## ordered Hf<sub>0.25</sub>Ti<sub>0.75</sub>O<sub>2</sub> (space group Immm), Bi atom occupying a Ti lattice site (site 2 of 2), 1 out of 9
PBEsol results
unit cell dimension a: 6.135 angstrom
b-axis length: 6.607 angstrom
cell parameter along the c axis: 6.648 angstrom
average distance from the impurity site to the 6 nearest atoms: 2.189 angstrom
ΔV/V (per-atom volumes): 3.516 %

## 2H-tungsten disulphide, Ga atom occupying a W lattice site, +4.5% biaxial strain in the (0001) plane, 1/8 doping
optB88-vdW results
calculated occupied-unoccupied gap: 0.000 eV

## MoSi (space group P2<sub>1</sub>3), (001) facet, 9.7 Å thick
optB86b-vdW results
N(E) within ~0.2 eV of E<sub>F</sub>: 0.715 states/eV per atom

## CoNi<sub>2</sub>Si<sub>6</sub> (space group P-3m1), (11-20) facet, 5.7 Å thick
PBEsol results
average nearest-neighbor distance: 2.298 angstrom
vertical distance between the film's topmost and bottommost nuclei: 3.962 angstrom
minimum nearest-neighbour distance: 2.278 angstrom